First-principles data

BiLu$_2$O$_8$P (C2, #5) / PBEsol / shear modulus (Hill average): 42.94 GPa / Young's modulus (Hill average): 118.0 GPa / Poisson's ratio (Hill average): 0.374 / longitudinal speed of sound in a polycrystal: 5.014 km/s / transverse speed of sound in a polycrystal: 2.249 km/s
Au$_3$Ga$_2$Zn (P4/mmm, #123), with the lattice vectors of Ir$_3$ZnGa$_2$ / HSE06 / density of states within about 0.2 eV of the Fermi level: 0.167 states/eV per atom
AgF$_2$Na (P6$_3$/mmc, #194) / r2SCAN+rVV10 / electron effective mass: 0.58 electron masses
Ba$_2$O$_4$Sn (Pbam, #55) / AM05 / mean electronic relative permittivity: 4.298 / long-wavelength refractive index (mean over directions): 2.073
RuTi$_2$Zn (P4/mmm, #123) / PBEsol / resistivity times mean free path, ρλ (mean over directions): 20.54 10⁻¹⁶ Ω m² / resistivity times mean free path, ρλ (in the basal plane): 22.12 10⁻¹⁶ Ω m² / resistivity times mean free path, ρλ (along c): 17.99 10⁻¹⁶ Ω m² / Poisson's ratio (Hill average): 0.293 / longitudinal speed of sound in a polycrystal: 6.080 km/s / transverse speed of sound in a polycrystal: 3.290 km/s
monoclinic As$_2$Se$_3$ (P2$_1$/c, #14), -2% strain applied along the [001] axis / rVV10 (remark: without LO-TO splitting) / highest zone-center phonon: 258 cm⁻¹
CaLa2TiO6 (R-3) / HSE06 (remark: without LO-TO splitting) / highest zone-center phonon: 703 cm⁻¹
BaGa$_4$Sr (F-43m, #216) / PBEsol / density of states within about 0.2 eV of the Fermi level: 0.562 states/eV per atom / shear modulus (Hill average): 32.12 GPa / Young's modulus (Hill average): 78.25 GPa / elastic constant C11: 86.98 GPa / elastic constant C12: 25.88 GPa / elastic constant C44: 33.22 GPa